Computed values

| Compound | Space group | System | Method | Result |
|---|---|---|---|---|
| MgSnZn2Te4 | I-4, no. 82 | - | DFT (LDA) | calculated smallest direct gap 1.196 eV |
| KBaBiWO6 | F-43m | - | WC | calculated smallest direct gap 1.980 eV |
| TlGa3Al2As6 | P3m1, no. 156 | - | DFT-HSE06 | calculated smallest direct gap 0.611 eV; hole mass (harmonic mean over directions) 0.181 m_e |
| LuHfSbO6 | P312, no. 149 | using the LaHfSbO6 cell parameters | DFT-HSE06 | calculated smallest direct gap 4.660 eV |
| K2AuBi | Cmcm, no. 63 | - | PBE0 | calculated smallest direct gap 2.001 eV |
| CaSi2O5 | C2/c, no. 15 | using the CaGe2O5 cell parameters | r²SCANh | calculated smallest direct gap 5.662 eV |
| Y2ScInN4 | Pmm2, no. 25 | uniaxial [001] strain of -3.6%, laterally clamped | PBE0-1/3 | calculated smallest direct gap 3.117 eV |
| ordered Mg0.2Cd0.8Te | I-4m2, no. 119 | (001) plane strained biaxially by -1% | r²SCANh | calculated smallest direct gap 1.970 eV; energy relative to the unstrained cell 0.902 meV/atom; mean in-plane stress, positive in tension -0.418 GPa |